| compound | space group | theory | result |
|---|---|---|---|
| orthorhombic BiFe2O5 | No. 55 | r2SCAN+U | density 6.93 g/cm³; energy above competing phases 47 meV/atom; states at Fermi level 0.14 per eV per atom |
| tetragonal ordered Rb0.5Li0.5Cl | No. 92 | PBE0 | theoretical band gap 7.02 eV |
| tetragonal Fe4Co8Al3P | No. 123 | DFT (r2SCAN) | formation energy -0.35 eV per atom |
| cubic Ti3Mn3N | No. 227 | DFT (r2SCAN) | lead of parallel spins over the best other order -41 meV per magnetic atom |
| YTiO3 | Cc | r2SCAN+U | lead of the best altermagnetic order over the best other -3.8 meV per magnetic atom |
| triclinic InWO3 | No. 2 | PET-MAD, harmonic, on a structure that the potential relaxed and DFT didn't | lowest optical phonon at Γ (negative if imaginary) by a learned potential 64 cm⁻¹; highest phonon at Γ without the LO shift by a learned potential 757 cm⁻¹; lowest phonon among the waves that double the cell (negative if imaginary) by a learned potential 36 cm⁻¹; most imaginary phonon (negative, or 0 if there is none) by a learned potential 0 cm⁻¹; top of the phonon spectrum by a learned potential 757 cm⁻¹; mean phonon frequency by a learned potential 332 cm⁻¹ |
| Y2CoNi9 | Imm2 | DFT (r2SCAN) | formation energy -0.25 eV per atom |
| AgCu2Se2 | Pmma | r2SCAN+rVV10 | net magnetic moment 0.00 μB per atom |
| SrCoMoN3 | P21/c | r2SCAN+rVV10 | volume 14.3 Å³ per atom |
| cubic Ti2Fe3IrSi2 | No. 224 | DFT (r2SCAN) | density 8.70 g/cm³; energy above competing phases 99 meV/atom; cohesive energy 5.54 eV/atom; states at Fermi level 0.33 per eV per atom |
| B2 VFe | - | DFT (r2SCAN) | density 7.01 g/cm³; cohesive energy 4.72 eV/atom; states at Fermi level 0.814 per eV per atom |
| triclinic Si3S7 | No. 2 | r2SCAN+rVV10 | volume 24.5 Å³ per atom |